Ca2Au7Al12 in P-3 by r²SCAN → volume-specific absorption cross-section σ_abs/V of a small sphere in H₂O (400–700 nm) 15 μm²/μm³, volume-specific absorption cross-section σ_abs/V of a small sphere in H₂O (700–1350 nm) 4.5 μm²/μm³
MgSn in C2/m by r²SCAN → volume-specific absorption cross-section σ_abs/V of a small sphere in H₂O (400–700 nm) 8.5 μm²/μm³, volume-specific absorption cross-section σ_abs/V of a small sphere in H₂O (700–1350 nm) 3.8 μm²/μm³
NiPtCuIn in F-43m by r²SCAN → volume-specific absorption cross-section σ_abs/V of a small sphere in H₂O (400–700 nm) 23 μm²/μm³, volume-specific absorption cross-section σ_abs/V of a small sphere in H₂O (700–1350 nm) 6.3 μm²/μm³
Ir2ZnSi in Fm-3m by r²SCAN → volume-specific absorption cross-section σ_abs/V of a small sphere in H₂O (400–700 nm) 13 μm²/μm³, volume-specific absorption cross-section σ_abs/V of a small sphere in H₂O (700–1350 nm) 6.3 μm²/μm³
MgZr2Ir3 in P4/mmm by r²SCAN → volume-specific absorption cross-section σ_abs/V of a small sphere in H₂O (400–700 nm) 14 μm²/μm³, volume-specific absorption cross-section σ_abs/V of a small sphere in H₂O (700–1350 nm) 5.1 μm²/μm³
Cu2Au5Ga in I4/mmm by r²SCAN → volume-specific absorption cross-section σ_abs/V of a small sphere in H₂O (400–700 nm) 23 μm²/μm³, volume-specific absorption cross-section σ_abs/V of a small sphere in H₂O (700–1350 nm) 2.5 μm²/μm³
AgGa5Bi in P4/mmm by r²SCAN → volume-specific absorption cross-section σ_abs/V of a small sphere in H₂O (400–700 nm) 6.4 μm²/μm³, volume-specific absorption cross-section σ_abs/V of a small sphere in H₂O (700–1350 nm) 1.5 μm²/μm³
SrCoGa6 in P4/mmm by r²SCAN → volume-specific absorption cross-section σ_abs/V of a small sphere in H₂O (400–700 nm) 13 μm²/μm³, volume-specific absorption cross-section σ_abs/V of a small sphere in H₂O (700–1350 nm) 6.0 μm²/μm³
BaAu3Si2 in C2/m by r²SCAN → volume-specific absorption cross-section σ_abs/V of a small sphere in H₂O (400–700 nm) 17 μm²/μm³, volume-specific absorption cross-section σ_abs/V of a small sphere in H₂O (700–1350 nm) 5.0 μm²/μm³
Y2Pd3ZnGe4 in P-4m2 by r²SCAN → volume-specific absorption cross-section σ_abs/V of a small sphere in H₂O (400–700 nm) 18 μm²/μm³, volume-specific absorption cross-section σ_abs/V of a small sphere in H₂O (700–1350 nm) 7.1 μm²/μm³
VFe in Pm-3m by r²SCAN → volume-specific absorption cross-section σ_abs/V of a small sphere in H₂O (400–700 nm) 10 μm²/μm³, volume-specific absorption cross-section σ_abs/V of a small sphere in H₂O (700–1350 nm) 6.2 μm²/μm³
Zr3TiNb3N8 in R-3m by r²SCAN → volume-specific absorption cross-section σ_abs/V of a small sphere in H₂O (400–700 nm) 35 μm²/μm³, volume-specific absorption cross-section σ_abs/V of a small sphere in H₂O (700–1350 nm) 3.9 μm²/μm³
Y2Ag3 in I4/mmm by r²SCAN → volume-specific absorption cross-section σ_abs/V of a small sphere in H₂O (400–700 nm) 22 μm²/μm³, volume-specific absorption cross-section σ_abs/V of a small sphere in H₂O (700–1350 nm) 8.1 μm²/μm³
Sc3Rh2Si3 in Cmcm by r²SCAN → volume-specific absorption cross-section σ_abs/V of a small sphere in H₂O (400–700 nm) 15 μm²/μm³, volume-specific absorption cross-section σ_abs/V of a small sphere in H₂O (700–1350 nm) 5.3 μm²/μm³
HfTa2Mo in Immm by r²SCAN → volume-specific absorption cross-section σ_abs/V of a small sphere in H₂O (400–700 nm) 13 μm²/μm³, volume-specific absorption cross-section σ_abs/V of a small sphere in H₂O (700–1350 nm) 5.3 μm²/μm³
Pr2Ni7P4 in Pmn21 by r²SCAN → volume-specific absorption cross-section σ_abs/V of a small sphere in H₂O (400–700 nm) 19 μm²/μm³, volume-specific absorption cross-section σ_abs/V of a small sphere in H₂O (700–1350 nm) 6.4 μm²/μm³
Ca5PdAg2 in Pbam by r²SCAN → volume-specific absorption cross-section σ_abs/V of a small sphere in H₂O (400–700 nm) 49 μm²/μm³, volume-specific absorption cross-section σ_abs/V of a small sphere in H₂O (700–1350 nm) 5.1 μm²/μm³
L21 LaCu2In by r²SCAN → volume-specific absorption cross-section σ_abs/V of a small sphere in H₂O (400–700 nm) 23 μm²/μm³, volume-specific absorption cross-section σ_abs/V of a small sphere in H₂O (700–1350 nm) 4.2 μm²/μm³
BaSr3Ni in Pm-3m by r²SCAN → volume-specific absorption cross-section σ_abs/V of a small sphere in H₂O (400–700 nm) 40 μm²/μm³, volume-specific absorption cross-section σ_abs/V of a small sphere in H₂O (700–1350 nm) 9.0 μm²/μm³
LaY3Al8 in R3m by r²SCAN → volume-specific absorption cross-section σ_abs/V of a small sphere in H₂O (400–700 nm) 13 μm²/μm³, volume-specific absorption cross-section σ_abs/V of a small sphere in H₂O (700–1350 nm) 3.8 μm²/μm³
LaIn2 in P6/mmm by r²SCAN → volume-specific absorption cross-section σ_abs/V of a small sphere in H₂O (400–700 nm) 17 μm²/μm³, volume-specific absorption cross-section σ_abs/V of a small sphere in H₂O (700–1350 nm) 4.5 μm²/μm³
LaZn2As2 in P-3m1 by r²SCAN → volume-specific absorption cross-section σ_abs/V of a small sphere in H₂O (400–700 nm) 11 μm²/μm³, volume-specific absorption cross-section σ_abs/V of a small sphere in H₂O (700–1350 nm) 9.3 μm²/μm³
GdAl2 in Fd-3m by r²SCAN → volume-specific absorption cross-section σ_abs/V of a small sphere in H₂O (400–700 nm) 13 μm²/μm³, volume-specific absorption cross-section σ_abs/V of a small sphere in H₂O (700–1350 nm) 4.3 μm²/μm³
YNiSi3 in I4mm by r²SCAN → volume-specific absorption cross-section σ_abs/V of a small sphere in H₂O (400–700 nm) 11 μm²/μm³, volume-specific absorption cross-section σ_abs/V of a small sphere in H₂O (700–1350 nm) 4.3 μm²/μm³